Simulation summary

CdPbSeTe in R3m was studied in MACE-MPA-0 (machine-learned potential), where its volume per atom equals 29.4 Å³ per atom.
Within PET-OMAD-S (machine-learned potential), tetragonal YSc<sub>2</sub>InN<sub>4</sub> in I4/mmm is found to have an elastic modulus C<sub>44</sub> of 117.1 GPa, a Voigt-Reuss-Hill Poisson ratio ν<sub>VRH</sub> of 0.237, a polycrystalline longitudinal sound velocity of 7.589 km/s, a v<sub>t</sub> (polycrystal) of 4.457 km/s and an elastic-constant Debye temperature T<sub>D</sub> of 636.2 K.
orthorhombic Be<sub>2</sub>Pd<sub>3</sub> in Fmmm was studied in DFT-r2SCAN (remark: doubtful: the average over energy may be far from the value at the Fermi level itself, and can even change the other way), where its electronic density of states near the Fermi level (within about 0.4 eV) equals 0.264 states/eV per atom.
W2Re2S4TeSe3 in Pm (at 0.5 GPa) was studied in PBE+D3(BJ), where its calculated band-gap energy equals 0.00 eV.
Within DFT-r2SCAN, trigonal Mg<sub>4</sub>TiSiO<sub>8</sub> in P3m1 is found to have a volume per atom of 10.8 Å³ per atom.
Within PET-MAD-S 1.6 (machine-learned potential), CsRbPb2Sn2O7 in P3 (+3% uniaxial strain along [1-100], other dimensions held) is found to have a strain energy per atom of 4.300 meV/atom and a stress along the uniaxial loading direction (positive for tension) of 2.164 GPa.
Within DFT-PBEsol, Ta3Ru2 in P4/mmm (+0.5% biaxial strain in the (100) plane) is found to have a calculated band-gap energy of 0.00 eV.
Within DFT-PBE, tetragonal La<sub>2</sub>RuAlO<sub>6</sub> in I4/m is found to have a net magnetic moment μ of 0.10 μB per atom.